1. sinoite (Si2N2O): GGA-PBEsol (remark: without LO-TO splitting) highest Γ-point phonon frequency 1053 cm⁻¹